Computed values

We ran r2SCAN+rVV10 on the reaction O-H* + O-Ti(OiPr)3* → (O)2Ti(OiPr)2* + iPrOH (later ligand exchange; following O-H* + Ti(OiPr)4 → O-Ti(OiPr)3* + iPrOH; the grafted Ti is bonded to two O and one OH of the surface) on monoclinic HfO2(001) bearing 7.6 bridging OH per nm² (hydroxylated) (periodic cell with a 1.06 nm² cross section) (remark: this method missed its lab check on barriers) and found that its activation barrier is 0.70 eV and its reverse barrier (from an intermediate) is 0.56 eV.
When the reaction GaCH3(g) + H* → GaH(CH3)* (insertion in a surface bond) at a surface Sn atom next to Ge on H-covered Ge(001)-2×1 (2.56 nm² cell) is calculated with rev-vdW-DF2//r2SCAN+rVV10 (remark: not checked against measurements), the activation barrier (from the adsorbed state) is 0.15 eV, the transition-state energy (relative to the separated reactants) is -0.25 eV and the reverse barrier is 1.13 eV.
When the etch step (*NH)SiF2(CH3) + HF(g) + H2O(g) → *NH2 + H2O(g) + SiF3(CH3)(g) (HF breaking the last Si-N back bond, with H2O as the proton's relay) on α-cristobalite SiO2(101) with 4.9 single silanols per nm² (1.63 nm² cell) is calculated with rev-vdW-DF2//r2SCAN+rVV10 (remark: r2SCAN+rVV10 missed its lab check on barriers), the activation barrier (from the adsorbed state) is 0.62 eV, the transition-state energy (relative to the separated reactants) is -0.71 eV, the reverse barrier (from the adsorbed products) is 0.54 eV and the overall barrier (largest rise from any state to a later one, desorption included) is 0.82 eV.
We ran r2SCAN+rVV10 on the reaction Ga(CH3)3(g) → Ga(CH3)2* + CH3* (dissociative adsorption) at the two atoms of one dimer (bare Si and bare Si) on otherwise Cl-passivated Si(001)-(2 × 1) surface (periodic cell with a 2.36 nm² cross section) (remark: this method missed its lab check on barriers; no saddle was found; the barrier from the intact adsorbed state is unknown) and found that its activation barrier (from the start of the path) is 0.00 eV.
When the reaction Zr-O + H2S → Zr-SH + H-O of one molecule with one Zr-O bond in a-ZrO2 (site: one bond selected for low TS energy, length: 2.23 Å, attacked Zr neighbours: 6 O, leaving O neighbours: 4 Zr, angles to the bond at O: 96°, 100°, 121°) is calculated with rev-vdW-DF2 on r2SCAN+rVV10 geometries (remark: barely checked against measurements; a learned potential made the glass; other bonds change too; probably about 0.2 eV too low, to judge by coupled cluster on molecules; the search is unsure in glasses with a metal; includes the molecule's move from another atom, where it may react more easily; the attacked bond doesn't fully break), the activation barrier (from the molecule's lowest state beside the bond) is 0.16 eV.
We ran HSE06-D3(BJ)//r2SCAN+rVV10 with a CCSD(T) cluster correction on the etch step (*Ge)2(*GeBr)GeBr + H2O(g) + H2O(g) → (*Ge)2(*GeBr)Ge(OH) + HBr(g) + H2O(g) (H2O replacing Br, with a second H2O as the proton's relay) on dimerized Ge(100)-(2×1) with one terminal Ge-Br bond per dimer atom (periodic slab with a lateral area of 1.28 nm²) (remark: r2SCAN+rVV10 missed its lab check on barriers; the saddle may be that of another motion) and found that its activation barrier (from the adsorbed state) is 1.29 eV, its transition-state energy (relative to the separated reactants) is 0.46 eV, its reverse barrier (from the adsorbed products) is 0.24 eV and its overall barrier (largest rise from any state to a later one, desorption included) is 1.61 eV.
When the etch step (*N)SnF3 + HCl(g) → *NH + SnClF3(g) (HCl breaking the last Sn-N back bond; once the site has reacted with 2 HF; Sn in place of the reacting Si atom; the site also has a dative bond to *NH; the site also has a dative bond to *NH2) on β-Si3N4(0001) with 6.0 NH2 and 6.0 NH per nm² (1.50 nm² cell) is calculated with HSE06-D3(BJ)//r2SCAN+rVV10 (remark: r2SCAN+rVV10 missed its lab check on barriers; a higher saddle may lie on the way; a proton is already shared or passed in the adsorbed state; the saddle covers only a later part of the step), the activation barrier (from the adsorbed state) is 1.39 eV.
When the reaction Si-OH + H2S → Si-SH + H2O of one molecule with one Si-OH bond in amorphous SiO2 with one OH group to six Si (modelled as Si36O75H6) (at the bond with the lowest transition state found) is calculated with r2SCAN+rVV10 (remark: barely checked against measurements; the glass is a bond-switching model; probably about 0.2 eV too low, to judge by coupled cluster on molecules), the activation barrier (from the molecule's lowest state beside the bond) is 1.66 eV.
When the ligand transfer F* + Al(CH3)3 → CH3* + AlF(CH3)2, which hands CH3 to a top Al atom (originally bonded to 2 O and 2 F; already with 1 CH3 in place of as many F) on fluorinated α-Al2O3 (0001) surface with an F coverage of 10.2 nm⁻² (lateral cell area of 1.37 nm²) is calculated with rev-vdW-DF2//r2SCAN+rVV10 (remark: r2SCAN+rVV10 missed its lab check on barriers; a higher saddle may lie on the way; a lower path may exist; the saddle may be that of another motion; the starting surface has a lower form), the activation barrier (from the adsorbed state) is 0.87 eV and the transition-state energy (relative to the separated reactants) is -0.27 eV.
We ran rev-vdW-DF2//r2SCAN+rVV10 on the etch step (*O)SiF3 + H2O(g) → *OH + SiF3(OH)(g) (H2O breaking the last Si-O back bond; once the site has reacted with 2 HF; the site also has a dative bond to *NH2) on NH2/OH/NH-terminated a-Si2N2O (1.7, 3.4 and 3.4 groups/nm², respectively) (at the Si that loses its 1.77 Å bond, starting from F at 1.64, 1.64, 1.67 Å, N at 1.74 Å and O at 1.77 Å, 1.18 nm² surface cell) (remark: r2SCAN+rVV10 missed its lab check on barriers; a higher saddle may lie on the way; its edge-sharing tetrahedra may be unusually reactive; one patch of a glass that a learned potential made; one site of one small amorphous model; other bonds change too; the reference surface relaxed to a lower form; the surface is metastable, as it has a lower form) and found that its activation barrier (from the adsorbed state) is 1.62 eV, its transition-state energy (relative to the separated reactants) is 1.10 eV and its reverse barrier (from an intermediate) is 1.79 eV.
When the reaction O-H* + BCl3 → O-BCl2* + HCl (first ligand exchange) on hydroxylated wurtzite ZnO(10-10) with 3.0 singly coordinated (terminal) OH, 3.0 bridging OH and 3.0 H2O per nm² (1.34 nm² slab cell) is calculated with RPBE//r2SCAN+rVV10 (remark: r2SCAN+rVV10 missed its lab check on barriers; other bonds change too; the saddle covers only part of the step), the activation barrier (from the adsorbed state) is 0.45 eV and the transition-state energy (relative to the separated reactants) is -0.15 eV.
We ran r2SCAN+rVV10 on the reaction Si2H6(g) → SiH3* + SiH3* (dissociative adsorption) at the two atoms of one dimer (bare Ge and bare Ge) on H-precovered Ge0.875Sn0.125(001)-(2×1), reaction site excepted, under −1.9% epitaxial strain to match Ge (2.56 nm² slab cell) (remark: this method missed its lab check on barriers; one random arrangement of the alloy) and found that its activation barrier (from the adsorbed state) is 0.38 eV, its transition-state energy (relative to the separated reactants) is -0.05 eV, its reverse barrier is 1.96 eV and its overall barrier (largest rise from any state to a later one) is 0.38 eV.